Simulation summary

With HSE, we obtain for N replacing O (N_O) in bixbyite La2O3 a (3+/2+) charge transition level above the VBM of 1.16 eV, a (3+/2+) charge transition level below the CBM of 3.79 eV, a (0/-) charge transition level above the VBM of 2.21 eV and a (0/-) charge transition level below the CBM of 2.73 eV.
With HSE, we obtain for antisite vanadium on the Ca sublattice in monoclinic V2Ca2O7 (C2/m) a (+/0) charge transition level above the VBM of 3.74 eV and a (+/0) charge transition level below the CBM of 1.04 eV.
With r2SCAN with HSE06 band edges, we obtain for P vacancy in CdAsP (I212121) (remark: further charges may be stable) a (+/-) charge transition level above the VBM of 1.07 eV and a (+/-) charge transition level below the CBM of 0.08 eV.
Calculations on a native Y interstitial (Y_i) in rhombohedral MoY6O12 (R-3) with DD-RSH-CAM (remark: further charges may be stable) yield a (3+/2+) charge transition level above the VBM of 3.03 eV, a (3+/2+) charge transition level below the CBM of 2.11 eV, a (2+/+) charge transition level above the VBM of 4.17 eV and a (2+/+) charge transition level below the CBM of 0.97 eV.